Calculated properties

formula	space group	case	functional	remark	result
Mg2CdZn3O6	C2	-	PBE+D4	-	harmonic average of the effective mass of holes over crystal directions 0.602 m_e
ScInGa2O6	P-3m1	-	PBE	-	harmonic average of the effective mass of holes over crystal directions 2.304 m_e
monoclinic ordered W0.5Mo0.5SSe	Cm	2D slab, 2-layer stack	r2SCAN+D3(BJ)	-	harmonic average of the effective mass of holes over crystal directions 1.264 m_e
trigonal SiSSe	P3m1	2D slab, 3-layer stack	PBEsol+D3(BJ)	-	harmonic average of the effective mass of holes over crystal directions 0.376 m_e
tetragonal ordered Ba0.5Sr0.5HfO3	I-42m	-	PBE	doubtful	harmonic average of the effective mass of holes over crystal directions 1.536 m_e
rhombohedral MgInAlO4	R3m	-	PBEsol	-	harmonic average of the effective mass of holes over crystal directions 2.507 m_e; isotropic shear modulus μ (Hill approximation) 67.33 GPa; modulus of elasticity (Hill average) 178.1 GPa; single-crystal elastic constant C11 255.5 GPa; single-crystal elastic constant C12 132.2 GPa
ZrGe2Si3N8	Pm	-	LDA	-	harmonic average of the effective mass of holes over crystal directions 1.170 m_e
rhombohedral SnBiSbTe4	R3m	-	revTPSS	doubtful: the gap is so narrow that the bands may be inverted	harmonic average of the effective mass of holes over crystal directions 0.074 m_e
Li4AlGa3O8	P1	-	r2SCAN	-	harmonic average of the effective mass of holes over crystal directions 1.306 m_e; ΔE_mix vs. Pna21 LiGaO2 and Pna21 LiAlO2 1.848 meV per atom
hexagonal Li3P (lithium phosphide)	P6/mmm	-	optB88-vdW	-	harmonic average of the effective mass of holes over crystal directions 0.672 m_e
InGaS2	R3m	sheet, 2 layers	LDA	-	harmonic average of the effective mass of holes over crystal directions 3.673 m_e
tetragonal CsPbBr2Cl	P4/mmm	-	PBE	-	harmonic average of the effective mass of holes over crystal directions 0.187 m_e; max. Γ phonon freq. (computed cell) 95.55 1/cm
monoclinic ordered Mg0.5Cd0.5ZnSiO4	C2/m	-	PBEsol	-	harmonic average of the effective mass of holes over crystal directions 1.092 m_e; ΔE_mix vs. Imma MgZnSiO4 and Imma CdZnSiO4 15.91 meV per atom
monoclinic MoSeTe	Cm	-	PBE+D3(BJ)	-	harmonic average of the effective mass of holes over crystal directions 1.459 m_e
monoclinic BiSbTe3	P2/m	2D slab, 2-layer stack	PBE+D3(BJ)	-	harmonic average of the effective mass of holes over crystal directions 0.198 m_e
MgCdCo4O8	F-43m	-	PBEsol+U	doubtful	harmonic average of the effective mass of holes over crystal directions 3.637 m_e
monoclinic ordered BiSbSe1.5Te1.5	Cm	-	r2SCAN+rVV10	doubtful: the gap is so narrow that the bands may be inverted	harmonic average of the effective mass of holes over crystal directions 0.110 m_e
monoclinic Al6P3SbAs2	Pm	-	PBE	-	harmonic average of the effective mass of holes over crystal directions 0.302 m_e; ΔE_mix vs. Pm Al2PAs and Pm Al2PSb 12.45 meV per atom
WSSe	Cm	sheet, 2 layers	LDA	-	harmonic average of the effective mass of holes over crystal directions 0.978 m_e
monoclinic TiSiCO6	P2	-	PBEsol	doubtful	harmonic average of the effective mass of holes over crystal directions 1.958 m_e
rhombohedral Cd2Ti3O8	R-3m	-	PBEsol	-	harmonic average of the effective mass of holes over crystal directions 1.902 m_e
rhombohedral Be3ZnS2Te2	R3m	-	vdW-DF-cx	-	harmonic average of the effective mass of holes over crystal directions 0.349 m_e
orthorhombic AgInTe2 (silver indium telluride)	Fdd2	-	r2SCAN	-	harmonic average of the effective mass of holes over crystal directions 0.144 m_e
2H-tin disulfide	P-3m1	-	revPBE+D3(BJ)	-	harmonic average of the effective mass of holes over crystal directions 0.548 m_e